DFT results

r2SCAN meta-GGA gives rhombohedral Ca$_{2}$Ni$_{7}$ [R$\bar{3}$m] a crystal density of 6.51 g/cm^3, a decomposition energy (negative if stable) of -3 meV per atom, a cohesion energy of 4.19 eV atom⁻¹ and a density of states at the Fermi energy of 0.72 per eV per atom.
r2SCAN meta-GGA gives cubic Ba$_{2}$CoH$_{6}$ [Fm$\bar{3}$m] a crystal density of 4.65 g/cm^3, a decomposition energy (negative if stable) of -27 meV per atom, a cohesion energy of 3.08 eV atom⁻¹ and a density of states at the Fermi energy of 0.13 per eV per atom.
r2SCAN meta-GGA predicts that CeFe2Al10 [Cmcm] has a crystal density of 4.27 g/cm^3, a decomposition energy (negative if stable) of -5 meV per atom, a cohesion energy of 4.09 eV atom⁻¹ and a density of states at the Fermi energy of 0.25 per eV per atom.
r2SCAN meta-GGA gives tetragonal Ti$_{3}$Re$_{2}$Ga [P4/mmm] a crystal density of 10.66 g/cm^3, a decomposition energy (negative if stable) of -6 meV per atom, a cohesion energy of 5.88 eV atom⁻¹ and a density of states at the Fermi energy of 0.63 per eV per atom.
r2SCAN+U gives orthorhombic MgV$_{4}$O$_{10}$ [Amm2] a crystal density of 3.18 g/cm^3 and a decomposition energy (negative if stable) of 67 meV per atom.
r2SCAN+U+rVV10 gives monoclinic Mg$_{5}$V$_{2}$O$_{10}$ [P2$_{1}$/m] (no spin) a crystal density of 3.31 g/cm^3.
r2SCAN meta-GGA gives NbCoB2 [Pnma] a crystal density of 7.51 g/cm^3, a decomposition energy (negative if stable) of 18 meV per atom, a cohesion energy of 6.49 eV atom⁻¹ and a density of states at the Fermi energy of 0.37 per eV per atom.
r2SCAN meta-GGA gives tetragonal HfZn$_{3}$Ga$_{3}$ [P4/mmm] a crystal density of 8.32 g/cm^3, a decomposition energy (negative if stable) of 96 meV per atom, a cohesion energy of 2.90 eV atom⁻¹ and a density of states at the Fermi energy of 0.29 per eV per atom.
r2SCAN meta-GGA gives tetragonal CuAl$_{3}$As$_{2}$Se$_{2}$ [P$\bar{4}$m2] a crystal density of 4.22 g/cm^3, a decomposition energy (negative if stable) of 10 meV per atom and a cohesion energy of 3.86 eV atom⁻¹.
r2SCAN meta-GGA predicts that tetragonal LuPaO$_{4}$ [P4/mmm] has a crystal density of 10.38 g/cm^3, a decomposition energy (negative if stable) of -126 meV per atom and a cohesion energy of 7.66 eV atom⁻¹.
r2SCAN+rVV10 predicts that LaIn2Bi2 [Cmcm] has a crystal density of 8.81 g/cm^3, a decomposition energy (negative if stable) of 25 meV per atom, a cohesion energy of 3.42 eV atom⁻¹ and a density of states at the Fermi energy of 0.40 per eV per atom.
r2SCAN meta-GGA predicts that monoclinic Sr$_{2}$Cu(SeO$_{3}$)$_{2}$Cl$_{2}$ [P2$_{1}$/c] has a crystal density of 4.42 g/cm^3, a decomposition energy (negative if stable) of 4 meV per atom and a cohesion energy of 4.25 eV atom⁻¹.
r2SCAN meta-GGA gives cubic PbMn$_{7}$O$_{12}$ [Im$\bar{3}$] a crystal density of 6.38 g/cm^3, a decomposition energy (negative if stable) of 11 meV per atom, a cohesion energy of 4.96 eV atom⁻¹ and a density of states at the Fermi energy of 0.13 per eV per atom.
vdW-DF3-opt2 predicts that 1T-ZrSe2 [P-3m1] has a crystal density of 5.54 g/cm^3 and a decomposition energy (negative if stable) of -85 meV per atom. Experimentally, it has a density of 5.48 g/cm³ (hexagonal).
r2SCAN meta-GGA predicts that tetragonal MgGa$_{2}$SnN$_{4}$ [I$\bar{4}$2m] has a crystal density of 5.58 g/cm^3, a decomposition energy (negative if stable) of 43 meV per atom and a cohesion energy of 4.24 eV atom⁻¹.
r2SCAN meta-GGA gives cubic CuSe$_{2}$ [Pa$\bar{3}$] a crystal density of 6.38 g/cm^3, a decomposition energy (negative if stable) of 9 meV per atom, a cohesion energy of 3.11 eV atom⁻¹ and a density of states at the Fermi energy of 0.57 per eV per atom.
r2SCAN meta-GGA gives hexagonal TmNi2Al3 [No. 191] a crystal density of 6.62 g/cm^3, a decomposition energy (negative if stable) of -8 meV per atom and a density of states at the Fermi energy of 0.35 per eV per atom.
r2SCAN+rVV10 gives tetragonal La$_{2}$ZnSb$_{4}$ [P$\bar{4}$m2] a crystal density of 6.93 g/cm^3, a decomposition energy (negative if stable) of -44 meV per atom, a cohesion energy of 3.99 eV atom⁻¹ and a density of states at the Fermi energy of 0.37 per eV per atom.
r2SCAN meta-GGA gives tetragonal LaThH$_{4}$ [I4$_{1}$/amd] a crystal density of 7.25 g/cm^3, a decomposition energy (negative if stable) of -6 meV per atom, a cohesion energy of 3.88 eV atom⁻¹ and a density of states at the Fermi energy of 0.22 per eV per atom.
r2SCAN meta-GGA gives tetragonal Li$_{2}$BaSiS$_{4}$ [I$\bar{4}$2m] a crystal density of 2.90 g/cm^3, a decomposition energy (negative if stable) of -9 meV per atom and a cohesion energy of 4.31 eV atom⁻¹.
r2SCAN meta-GGA gives monoclinic Sc$_{6}$As$_{5}$Te [C2/m] a crystal density of 5.02 g/cm^3, a decomposition energy (negative if stable) of 14 meV per atom, a cohesion energy of 4.97 eV atom⁻¹ and a density of states at the Fermi energy of 0.20 per eV per atom.
r2SCAN meta-GGA predicts that hexagonal Hf$_{9}$W$_{4}$As [P6$_{3}$/mmc] has a crystal density of 14.17 g/cm^3, a decomposition energy (negative if stable) of -3 meV per atom, a cohesion energy of 6.85 eV atom⁻¹ and a density of states at the Fermi energy of 0.55 per eV per atom.
r2SCAN+rVV10 predicts that rhombohedral TlInSe$_{2}$ [R$\bar{3}$m] has a crystal density of 7.42 g/cm^3, a decomposition energy (negative if stable) of 16 meV per atom and a cohesion energy of 3.25 eV atom⁻¹. Experimentally, TlInSe2 (tetragonal, I4/mcm) has a density of 7.18 g/cm³ (single crystal, 293 K).
r2SCAN+rVV10 predicts that Cd4TeS3 [Pmn21] has a crystal density of 5.15 g/cm^3, a decomposition energy (negative if stable) of 15 meV per atom and a cohesion energy of 2.83 eV atom⁻¹.
r2SCAN meta-GGA predicts that hexagonal SrAgAs [P6$_{3}$/mmc] has a crystal density of 6.02 g/cm^3, a decomposition energy (negative if stable) of -64 meV per atom and a cohesion energy of 3.43 eV atom⁻¹.
r2SCAN+U predicts that mullite-type Bi$_{2}$Fe$_{2}$Al$_{2}$O$_{9}$ has a crystal density of 6.34 g/cm^3 and a decomposition energy (negative if stable) of 17 meV per atom.
r2SCAN meta-GGA predicts that hexagonal MgMnGe [P$\bar{6}$2m] has a crystal density of 4.87 g/cm^3, a decomposition energy (negative if stable) of 64 meV per atom, a cohesion energy of 3.18 eV atom⁻¹ and a density of states at the Fermi energy of 0.41 per eV per atom.
r2SCAN+U+rVV10 predicts that rhombohedral K$_{6}$Li$_{2}$MnMo$_{6}$O$_{24}$·12H$_{2}$O [R$\bar{3}$m] has a crystal density of 2.93 g/cm^3 and a decomposition energy (negative if stable) of 6 meV per atom.
r2SCAN meta-GGA predicts that Sr2ScGaO5 [Ima2] has a crystal density of 4.82 g/cm^3, a decomposition energy (negative if stable) of -29 meV per atom and a cohesion energy of 5.82 eV atom⁻¹.
r2SCAN meta-GGA predicts that cubic IrSn$_{2}$ [Fm$\bar{3}$m] has a crystal density of 11.04 g/cm^3, a decomposition energy (negative if stable) of -45 meV per atom, a cohesion energy of 4.81 eV atom⁻¹ and a density of states at the Fermi energy of 0.41 per eV per atom.
r2SCAN meta-GGA predicts that hexagonal Mn$_{2}$Sn$_{3}$O$_{8}$ [P6$_{3}$mc] has a crystal density of 5.96 g/cm^3, a decomposition energy (negative if stable) of 76 meV per atom and a cohesion energy of 4.82 eV atom⁻¹.
r2SCAN meta-GGA predicts that cubic YNiSb [F$\bar{4}$3m] has a crystal density of 7.05 g/cm^3, a decomposition energy (negative if stable) of -57 meV per atom and a cohesion energy of 4.76 eV atom⁻¹.